Q: What does DFT-HSE06 give for monoclinic Si₃Ge₂Sn (#8)?
A: The minimum pair distance r_min (H atoms omitted) is 2.354 Å.